Simulation summary

| compound | space group | system | theory | remark | result |
|---|---|---|---|---|---|
| SnNbTi2 | P42/mmc, #131 | Hf_Nb, 1 of 8 replaced | DFT (LDA) | doubtful: it includes the strain energy of another functional's geometry | substitution energy -0.03 eV |
| In2ZnSeS3 | Cm, #8 | - | DFT-PBEsol | - | density 4.613 g/cm³; mean distance to the nearest neighbour 2.395 Å; lattice constant a 7.832 Å; lattice constant b 7.957 Å; lattice constant c 5.433 Å; β of the conventional cell 90.94 ° |
| Li3Cs2Br5 | C2/m, #12 | (010)-oriented surface, slab thickness = 8.7 Å | DFT-PBEsol | - | surface energy 0.15 J/m2 |
| Al4Ni2PtRu | P4mm, #99 | (110)-oriented surface, slab thickness = 4.2 Å | DFT-PBEsol | - | surface energy 1.90 J/m2 |
| MoTlO4 | Cmmm | - | DFT (r2SCAN) | - | volume 12.9 Å³/atom |
| MoWSTe3 | P21/m, #11 | 2D slab, 1-layer-thick film | HSEsol | - | calculated band gap 1.60 eV |
| NiPt2Si4 | R-3m, #166 | (11-20)-oriented surface, slab thickness = 3.8 Å | HISS | - | calculated band gap 0.00 eV |
| Mn2Ca2O2SSe | P1, #1 | V_O⁰ (site 2 of 2), 32 atoms per supercell | hybrid DFT (HSE06) | - | calculated widest gap near the Fermi level 2.360 eV; calculated gap between filled and empty levels 2.360 eV; net spin moment of the cell 0.000 μB; largest spin moment on one atom 4.208 μB |
| PbSrNa2Cl6 | R3, #146 | H_i⁰, 40-site supercell, all Δμ = 0 relative to the elemental phases | DFT (r2SCAN) | - | formation energy 2.84 eV |
| Cr4V3 | R-3, #148 | Ta_V, 1 of 12 replaced | DFT-PBEsol | - | density of states within about 0.4 eV of the Fermi level 0.838 states/eV per atom |
| Hf3AuCu2Zn3 | P31m | neutral Cu vacancy, 27-atom cell | hybrid DFT (HSE06) | - | density of states within about 0.4 eV of the Fermi level 0.516 states/eV per atom |
| ZrHfN2O | I4mm, #107 | H_i⁰, 25 atoms per supercell | GAM | - | calculated widest gap near the Fermi level 1.952 eV; calculated gap between filled and empty levels 0.000 eV |
| InBa2O4 | I4/mmm, #139 | (001)-oriented surface, slab thickness = 13.1 Å | DFT (r2SCAN) | - | density of states within about 0.2 eV of the Fermi level 1.171 states/eV per atom |
| SrHfP2 | R3m | Te substituting for P (6-fold site), 1 in 14 | OFR2 | - | density of states within about 0.4 eV of the Fermi level 0.204 states/eV per atom |
| CrZrB | P4/nmm, #129 | (001)-oriented surface, slab thickness = 20.1 Å | SCAN+rVV10 | - | surface energy 1.97 J/m2 |
| Co3Cu | - | (11-20) film, about 7 Å thick ({110} on the underlying cubic axes) | DFT (r2SCAN) | - | density of states within about 0.2 eV of the Fermi level 0.778 states/eV per atom; spin polarisation near the Fermi level -57.07 %; largest spin moment on one atom 2.074 μB |
| Pd3Pt3Rh | R-3, #148 | V_Rh⁰, 28 atoms per supercell | DFT (r2SCAN) | - | density of states within about 0.4 eV of the Fermi level 1.472 states/eV per atom |
| PdGeS2Se | C2/m, #12 | Br_S (2-fold site), 1 of 12 replaced | hybrid DFT (HSE06) | - | calculated widest gap near the Fermi level 1.976 eV; calculated gap between filled and empty levels 0.000 eV |
| Al4GaIn2P7 | Imm2, #44 | Al_In⁰, 28-site supercell, all Δμ = 0 relative to the elemental phases | DFT (LDA) | doubtful: it includes the strain energy of another functional's geometry | formation energy -0.67 eV |
| La2RhPtP2 | P-6m2 | (11-20) surface, 6.2 Å film | hybrid DFT (HSE06) | - | work function 3.57 eV |
| UPS | P4/nmm | Br substituting for S, 25% Br | vdW-DF-cx+SOC | - | density of states within about 0.4 eV of the Fermi level 1.656 states/eV per atom; net spin moment of the cell 6.145 μB; largest spin moment on one atom 1.540 μB; largest orbital moment on one atom, in size 2.058 μB |
| AlGa5N4As2 | Cm, #8 | V_Ga⁰ (site 5 of 5), 36 atoms per supercell | DFT (r2SCAN) | - | mean outward shift of the defect site's first shell of neighbours 0.409 Å; largest shift of a host atom 0.446 Å |
| Ir5NbTa4 | P4/mmm, #123 | (110)-oriented surface, slab thickness = 8.1 Å | rev-vdW-DF2 | - | work function 4.88 eV |
| Pd8Nb | I4/mmm, #139 | - | PET-OMAD-S (machine-learned potential) | - | bulk modulus 198 GPa |